Simulation summary

* NiCu2Ru6 (Immm): r²SCAN E_form 0.1 eV/atom